Calculated properties

According to SOGGA, the (100) face of InGaPSb in Pmm2 (10.5 Å thin film) has an electron affinity of 4.03 eV.
According to DFT (PBEsol), the (100) face of LuBiO3 in Pnma (12.2 Å thin film) has an electron affinity of 3.20 eV.
At the mBEEF level, the (101) face of BaMg2Bi2 in I4/mmm (17.6 Å thin film) shows an electron affinity of 3.83 eV.
According to MS-B86bl, the (001) face of monoclinic germanium(IV) oxide (9.6 Å thin film) has an electron affinity of 4.98 eV.
According to WC, the (001) surface of BiInS3 in Pnma (19.5 Å film) has an electron affinity of 4.29 eV.
According to DFT (PBEsol), the (110) face of CuGaOS in P21/c (8.9 Å thin film) has an electron affinity of 4.23 eV.
According to r2SCAN meta-GGA, the (100) face of Y2ScInN4 in Pmm2 (11.9 Å thin film) has an electron affinity of 2.12 eV.
At the HSE06 hybrid DFT level, a sheet of GeO in Pca21 (1 layer) shows an electron affinity of 2.19 eV.
According to r2SCAN meta-GGA, the (10-10) face of SrSiV2O8 in P-3 (13.8 Å thin film) has an electron affinity of 5.53 eV.
At the HSE06 hybrid DFT level, the (11-20) face of KAuCl2 in P63/mmc (7.4 Å thin film) shows an electron affinity of 1.82 eV.
At the DFT-LDA level, the (010) face of In2Ga3AsSb4 in Imm2 (8.8 Å thin film) shows an electron affinity of 4.30 eV.
At the r2SCAN meta-GGA level, the (100) face of Pb2SSe in Pmn21 (8.6 Å thin film) shows an electron affinity of 3.28 eV.
According to r²SCAN+D4, a sheet of Li2SeI6 in R-3 (3 layers) has an electron affinity of 4.59 eV.
According to r2SCAN meta-GGA, the (110) face of barium fluosilicate (BaSiF6) in Fm-3m (12.1 Å thin film) has an electron affinity of 1.82 eV.
At the MGGAC level, the (11-20) face of AgTlO2 in R-3m (8.6 Å thin film) shows an electron affinity of 5.03 eV.
According to DFT (PBEsol), the (010) face of K2PbSSe in P21/m (8.6 Å thin film) has an electron affinity of 1.70 eV.